Simulation summary

- monoclinic HfO2 [P21/c], S on O's site next to Sr on Hf's site, charge -1, spin 1/2, on the O site with 3 Hf at a mean 2.08 Å, about C1 symmetry, nucleus: Sr with 6 O at 2.27 to 2.47 Å and 1 S at 2.92 Å, part of the defect, 2.92 Å from the atom with the most spin: HSE06 (remark: this charge is never the stable one) nuclear quadrupole coupling constant of ⁸⁷Sr 67.7 MHz, η 0.51, spin density integrated over the atom's Voronoi cell 0.019 electrons, integrated s spin density inside the atomic PAW sphere 0.002 electrons, local p-channel spin population (PAW-sphere projection) 0.004 electrons, integrated d spin density inside the atomic PAW sphere 0.009 electrons